Simulation summary

Crystal, Symmetry, Case, Method, Remark, Result
HfSiO4, I41/amd, Sr on Hf's site, r²SCAN with HSE06 band edges + a polaron self-interaction correction, a charge may not be stable; the host's gap may be too narrow; the carriers probably lie mostly on the host's atoms, (-/2-) double acceptor level above the valence band 1.37 eV; (-/2-) double acceptor level below the conduction band 5.88 eV
anatase (titania), -, "Co_Ti defect, total magnetic moment 3 μB for q = +2 and 2 μB for q = +1, metastable configuration at q = +1", HSE06, the same atoms are lower as another defect; the spin is unsure; the host itself traps this carrier about as well, (2+/+) double donor level above the valence band 0.86 eV; (2+/+) double donor level below the conduction band 2.82 eV
bixbyite indium sesquioxide, No. 206, "Zn_In–H_i complex, In sublattice position coordinated by 6 O atoms, mean separation 2.19 Å, total spin magnetization 1 μB (charge state +1), 0 μB (charge state 0), metastable state of the 0 defect", HSE06, -, (+/0) donor level above the valence band 0.53 eV; (+/0) donor level below the conduction band 2.07 eV
wurtzite GaN, P63mc, "B on Ga's site next to Fe on Ga's site, net spin 4 μB at charge +1 and 5 μB at charge 0", HISS, may be a broken-symmetry spin state; this method missed its lab check, (+/0) donor level above the valence band 0.71 eV; (+/0) donor level below the conduction band 3.35 eV
Co on Mo's site beside an adatom of H in free-standing monolayer 2H-MoS2, -, -, dielectric-dependent range-separated hybrid r²SCAN, its spin or shape changed in this method; such values missed their lab check, (2+/+) double donor level above the valence band -0.16 eV; (2+/+) double donor level below the conduction band 2.92 eV; (+2/+1) transition level referenced to vacuum -6.82 eV; (+/0) donor level above the valence band 0.80 eV; (+/0) donor level below the conduction band 1.95 eV; (+1/0) transition level referenced to vacuum -5.85 eV
monoclinic ZrO2, P21/c, "Pd on Zr's site, net spin 2 μB at charge +2 and 1 μB at charge +1, in a metastable form at charge +1", HSE06, the same atoms are lower as another defect; the host itself traps this carrier about as well, (2+/+) double donor level above the valence band 0.43 eV; (2+/+) double donor level below the conduction band 4.86 eV
zeta-niobia, -, Cu_Nb defect, r²SCAN with HSE06 band edges, less sure for a partly filled d or f shell; the host's gap is unsure; this method missed its lab check, (3+/+) transition level above the valence band 0.92 eV; (3+/+) transition level below the conduction band 3.14 eV; (+/2-) transition level above the valence band 1.56 eV; (+/2-) transition level below the conduction band 2.50 eV; (2-/3-) triple acceptor level above the valence band 2.24 eV; (2-/3-) triple acceptor level below the conduction band 1.82 eV
zinc-blende GaAs, F-43m, "interstitial N, in its lowest form at each charge", r2SCAN, -, "(0/-) acceptor level above the valence band 0.71 eV; pressure coefficient of the (0/-1) charge transition level with respect to the valence band edge -2 meV/GPa; d(EC − ET)/dp, 0/-1 level 113 meV/GPa"